Q: What does r2SCAN give for FeMn₃ (space group P6₃/mmc)?
A: The electronic density of states near the Fermi level (within about 0.2 eV) is 1.203 states/eV per atom.

Task: estimate the HSEsol result for a (10-10) thin film of AlGa₂Pd₂ (≈11-Å-thick layer with the outermost Ga substituted by Tl, indices in the ordered crystal's lattice basis).
Answer: electronic density of states near the Fermi level (within about 0.2 eV) 0.318 states/eV per atom

Q: What does r2SCAN give for the (10-10) surface of LaHfAs2 (space group R-3m) (9.2 Å film)?
A: The electronic density of states near the Fermi level (within about 0.2 eV) is 0.524 states/eV per atom.

Q: What does optPBE-vdW give for a (111)-oriented surface of TaCs₂I₆ (space group Fm-3m) (6.6 Å thick)?
A: The electronic density of states near the Fermi level (within about 0.2 eV) is 1.263 states/eV per atom.

Q: What does AM05 give for AgAu (space group Pmma)?
A: The electronic density of states near the Fermi level (within about 0.2 eV) is 0.279 states/eV per atom and the mean Fermi velocity ⟨vF⟩ is 11.89 10⁵ m/s.

Task: estimate the HSE06 result for Ga₄CuCo₅ (space group P4/mmm) (remark: doubtful: the run may have ended in a false, metastable or unconverged electronic or spin state).
Answer: electronic density of states near the Fermi level (within about 0.2 eV) 0.311 states/eV per atom, spin polarization ratio near the Fermi energy -13.06 % and maximum site-projected spin moment 1.803 μ_B

Task: estimate the rev-vdW-DF2 result for a (11-20) film of YCuP (about 8 Å thick (on the ordered crystal's own axes), with Au for the outermost Cu).
Answer: electronic density of states near the Fermi level (within about 0.2 eV) 0.529 states/eV per atom

Q: What does r2SCAN give for a (110)-oriented surface of MoNb₂Zr (space group P4/mmm) (4.6 Å thick)?
A: The electronic density of states near the Fermi level (within about 0.2 eV) is 1.308 states/eV per atom.

Q: What does MS-B86bl give for Nb5Mo4Al (space group P4/mmm)?
A: The electronic density of states near the Fermi level (within about 0.2 eV) is 0.554 states/eV per atom.

Q: What does PBEsol give for the (110) surface of Pd2Au3CuSn6 (space group C2/m) (8.2 Å film)?
A: The electronic density of states near the Fermi level (within about 0.2 eV) is 0.474 states/eV per atom.

Task: estimate the N12 result for Nb2CuC (space group P63/mmc).
Answer: electronic density of states near the Fermi level (within about 0.2 eV) 0.748 states/eV per atom

Q: What does r2SCAN+SOC give for a (11-20)-oriented surface of Mo₄W₃Ta₂ (space group P-3m1) (8.9 Å thick)?
A: The electronic density of states near the Fermi level (within about 0.2 eV) is 0.658 states/eV per atom.

Q: What does r2SCAN give for a (11-20)-oriented surface of NiCo₂Fe₂ (space group R3m) (4.9 Å thick)?
A: The electronic density of states near the Fermi level (within about 0.2 eV) is 0.761 states/eV per atom, the spin polarization ratio near the Fermi energy is -55.36 % and the maximum site-projected spin moment is 3.242 μ_B.

Task: estimate the r2SCAN result for a (110)-oriented surface of Co₃MnB₂ (space group Fmm2) (3.6 Å thick).
Answer: electronic density of states near the Fermi level (within about 0.2 eV) 0.437 states/eV per atom, spin polarization ratio near the Fermi energy -27.43 % and maximum site-projected spin moment 3.691 μ_B

Task: estimate the HSE06 result for a (11-20)-oriented surface of AlCu₅AgPt (space group R3m) (4.2 Å thick) (remark: doubtful).
Answer: electronic density of states near the Fermi level (within about 0.2 eV) 0.292 states/eV per atom

Q: What does PBEsol give for the (010) surface of VWMo2Si8 (space group Cmm2) (3.9 Å film)?
A: The electronic density of states near the Fermi level (within about 0.2 eV) is 1.158 states/eV per atom.

Task: estimate the r2SCAN result for a (110)-oriented surface of In₂ZnLa₃ (space group P4/mmm) (10.6 Å thick).
Answer: electronic density of states near the Fermi level (within about 0.2 eV) 0.744 states/eV per atom

Q: What does PBEsol give for a (100)-oriented surface of Fe₂HoB₂ (space group I4/mmm) (3.6 Å thick)?
A: The electronic density of states near the Fermi level (within about 0.2 eV) is 1.682 states/eV per atom, the spin polarization ratio near the Fermi energy is -75.47 % and the maximum site-projected spin moment is 3.459 μ_B.

Q: What does PBEsol give for Zr4C2O (space group C2/m)?
A: The electronic density of states near the Fermi level (within about 0.2 eV) is 0.353 states/eV per atom, the GH is 109.2 GPa, the isotropic Young's modulus in the Voigt–Reuss–Hill (VRH) scheme is 272.2 GPa, the Poisson's ratio νH in the Hill approximation is 0.247, the polycrystalline longitudinal sound velocity is 6.914 km s⁻¹ and the polycrystalline shear wave velocity is 4.010 km s⁻¹.

Q: What does r2SCAN give for AgSr₄ (space group I4/m)?
A: The electronic density of states near the Fermi level (within about 0.2 eV) is 1.166 states/eV per atom.

Task: estimate the HSE06 result for the (11-20) surface of Sc3HfPd4 (space group R-3m) (9.3 Å film).
Answer: electronic density of states near the Fermi level (within about 0.2 eV) 0.517 states/eV per atom

Q: What does PBEsol give for a (100) thin film of Pd₄SrSi₄ (≈8-Å-thick layer with the outermost Pd substituted by Cu, indices in the ordered crystal's lattice basis)?
A: The electronic density of states near the Fermi level (within about 0.2 eV) is 0.324 states/eV per atom.

Q: What does HSE06 give for a (110)-oriented surface of Pt₈Ir (space group I4/mmm) (11.7 Å thick)?
A: The electronic density of states near the Fermi level (within about 0.2 eV) is 1.160 states/eV per atom.

Q: What does r2SCAN+SOC give for Zn₅AgSc₄ (space group P4/mmm)?
A: The electronic density of states near the Fermi level (within about 0.2 eV) is 0.612 states/eV per atom.

Q: What does HSE03+SOC give for the (11-20) surface of BaPdGe2 (space group R-3m) (4.3 Å film) (remark: doubtful)?
A: The electronic density of states near the Fermi level (within about 0.2 eV) is 0.424 states/eV per atom.

Q: What does PBEsol give for the (001) surface of Ni3Al (space group Pmmn) (4.3 Å film)?
A: The electronic density of states near the Fermi level (within about 0.2 eV) is 1.371 states/eV per atom.

Q: What does PBEsol give for Heusler AlCu₂Sc?
A: The electronic density of states near the Fermi level (within about 0.2 eV) is 0.392 states/eV per atom and the mean Fermi velocity ⟨vF⟩ is 5.621 10⁵ m/s.

Q: What does HSE06 give for AlRh₃ (space group I4/mmm)?
A: The electronic density of states near the Fermi level (within about 0.2 eV) is 0.373 states/eV per atom and the mean Fermi velocity ⟨vF⟩ is 3.757 10⁵ m/s.

Task: estimate the r2SCAN+SOC result for a (010)-oriented surface of Nb₅Ge (space group Cmmm) (20.3 Å thick).
Answer: electronic density of states near the Fermi level (within about 0.2 eV) 0.934 states/eV per atom

Task: estimate the PBEsol result for Mo₃Ta (space group C2/m) (remark: doubtful: it relaxed to a cell whose proportions differ from the given one's by over 8%).
Answer: electronic density of states near the Fermi level (within about 0.2 eV) 0.455 states/eV per atom

Task: estimate the LDA result for a (110)-oriented surface of Ga₂CuPd₃ (space group P4/mmm) (6.6 Å thick) (remark: doubtful).
Answer: electronic density of states near the Fermi level (within about 0.2 eV) 0.262 states/eV per atom

Q: What does r2SCAN+rVV10 give for a (110)-oriented surface of GaLaSe₂ (space group Cmcm) (8.2 Å thick)?
A: The electronic density of states near the Fermi level (within about 0.2 eV) is 0.172 states/eV per atom.